SnCdPb2S4 in R-3m, #166 by TM (remark: doubtful: it includes the strain energy of another functional's geometry) -> heat of formation -0.56 eV per atom
Pd2Co3In3 in P-62m by r²SCAN -> calculated bandgap 0.00 eV
Al5Ti4Pt in P4/m, #83, constrained to the PtNi4Al5 lattice by PBEsol -> mean nearest-neighbour distance 2.486 Å, avg. NN distance at the Ti site (8 neighbors) 2.534 Å
Rh4CoEuP2 in Immm, #71 by PET-OMat-S (machine-learned potential) -> mean atomic volume 15.2 Å3/atom
CoNi3Al2 in P4mm by MACE-MPA-0 (machine-learned potential) (remark: without LO-TO splitting) -> ω_max(Γ) 286 cm-1
La2AsSe in Fmmm by PET-OMat-S (machine-learned potential) -> mean atomic volume 29.1 Å3/atom
K2AcBiS4 in P2/m by PBEsol -> calculated bandgap 2.01 eV
NiAs-type IrSn in P63/mmc by LAK -> heat of formation -0.21 eV per atom